Calculated properties

* NdCr$_{2}$Si$_{2}$C (P4/mmm): DFT (r2SCAN) (remark: 4f moments left out) total magnetic moment per atom 0.00 μB per atom; vs measured: saturation moment per atom 0.31 μB (CeMg2Si2 type, 2 K, polycrystal average, not easy-axis value, magnetization)
* WGeAs (C2/m): DFT (LDA) total magnetic moment per atom 0.00 μB per atom
* La$_{8}$YSc$_{7}$O$_{24}$ (P$\bar{1}$): hybrid DFT (HSE06) total magnetic moment per atom 0.00 μB per atom
* Zn3Ga2Se6 (R3): DFT (r2SCAN) total magnetic moment per atom 0.00 μB per atom
* SrCaSi$_{3}$ (Cmcm): DFT (r2SCAN) total magnetic moment per atom 0.00 μB per atom
* Sc5Ge2Sb2 (Cmce): r²SCAN+rVV10 (remark: the magnetic order is undecided) total magnetic moment per atom 0.07 μB per atom
* TiNb$_{7}$ (I4/mmm): DFT-PBEsol total magnetic moment per atom 0.00 μB per atom
* NiSeO4 (Cmcm): r²SCAN+U total magnetic moment per atom 0.00 μB per atom
* Hf$_{3}$GeO$_{8}$ (I$\bar{4}$2m): hybrid DFT (HSE06) total magnetic moment per atom 0.00 μB per atom
* Ta3SiN (Cmcm): DFT (r2SCAN) total magnetic moment per atom 0.00 μB per atom
* ScTiN (Pnma): DFT (r2SCAN) total magnetic moment per atom 0.00 μB per atom
* SrAg$_{2}$GeSe$_{4}$ (I222): DFT (r2SCAN) total magnetic moment per atom 0.00 μB per atom
* Sb$_{8}$Te$_{3}$ (R$\bar{3}$m): r²SCAN+D4 total magnetic moment per atom 0.00 μB per atom
* barium superoxide (Ba(O$_{2}$)$_{2}$) (C2/c): DFT (r2SCAN) (remark: the magnetic order is undecided) total magnetic moment per atom 0.40 μB per atom
* Cs$_{2}$ZnSnTe$_{4}$ (I$\bar{4}$2m): hybrid DFT (HSE06) total magnetic moment per atom 0.00 μB per atom
* Mn2Zn5 (C2/c): DFT (r2SCAN) total magnetic moment per atom 0.00 μB per atom
* Zr5Sb3S (P63/mcm): r²SCAN+rVV10 total magnetic moment per atom 0.00 μB per atom
* Lu$_{2}$ZrO$_{5}$ (Cmcm): HSEsol total magnetic moment per atom 0.00 μB per atom
* LiNiSnO$_{4}$ (Imma): r²SCANh (remark: the magnetic order is undecided) total magnetic moment per atom 0.14 μB per atom
* In3PS3 (P3m1): r²SCAN+rVV10 total magnetic moment per atom 0.00 μB per atom
* CsPt (P6$_{3}$/mmc): DFT (r2SCAN) total magnetic moment per atom 0.00 μB per atom
* PdGeTe (Pca21): DFT (r2SCAN) total magnetic moment per atom 0.00 μB per atom
* Bi$_{3}$OTe$_{3}$ (P6$_{3}$/m): r²SCAN+rVV10 total magnetic moment per atom 0.00 μB per atom
* Y$_{2}$Ru (Pnma): DFT (r2SCAN) total magnetic moment per atom 0.00 μB per atom
* LiSr2Hg (Amm2): r²SCAN+rVV10 total magnetic moment per atom 0.00 μB per atom
* Heusler LiPd$_{2}$Ge (Fm$\bar{3}$m): DFT (r2SCAN) total magnetic moment per atom 0.00 μB per atom
* BaAs$_{2}$Se$_{4}$ (P2$_{1}$/c): r²SCAN+rVV10 total magnetic moment per atom 0.00 μB per atom
* CdAsP (Pna2$_{1}$): HSEsol total magnetic moment per atom 0.00 μB per atom
* aluminium nitride (AlN): HSE06+D3 total magnetic moment per atom 0.00 μB per atom
* SrAuSb (P6$_{3}$/mmc): r²SCAN+rVV10 total magnetic moment per atom 0.00 μB per atom
* Lu$_{2}$In (P6$_{3}$/mmc): r²SCAN+rVV10 (remark: the magnetic order is undecided) total magnetic moment per atom 0.14 μB per atom
* ScTi$_{2}$Pb (Cmcm): DFT (r2SCAN) total magnetic moment per atom 0.00 μB per atom